Simulation summary

formula  space group  system  theory  remark  result
manganese nickel germanide (MnNi₄Ge)  -  (100) surface slab, about 11 Å thick (on the ordered crystal's own axes)  DFT-HSE06  doubtful  workfunction 4.0 eV
Hf₅Zr₃Pt₂Cu₂ intermetallic  Cm  -  DFT-PBEsol  -  formation energy per atom -0.5 eV atom⁻¹
Ce₂S₃O  Pn3̄m  -  DFT-PBEsol  -  formation energy per atom -1.9 eV atom⁻¹
Ca2VMnO7  Cm  -  r²SCAN+rVV10  -  calculated maximum gap around the Fermi energy 1.512 eV; calculated energy gap between occupied and unoccupied states 1.512 eV
niobium selenide (NbSe₅)  Cmcm  atomically thin sheet, 1 layer  DFT-r2SCAN  -  average DOS within approximately ±0.2 eV of the Fermi level 0.284 states/eV per atom
FePdNi₄ intermetallic  C2/m  (100)-oriented surface, 11.3 Å film  DFT-HSE06  doubtful: it includes the strain energy of another functional's geometry  surface energy σ 1.8 J m-2
Li2CaI4  C2/m  (110) surface, 13.0 Å film  DFT-r2SCAN  -  ionisation energy 6.8 eV
rubidium lithium chromium oxide (RbLiCrO₄)  P6₃  S_O (5-fold site), 1 in 24  DFT-r2SCAN  -  substitution energy E_sub 2.6 eV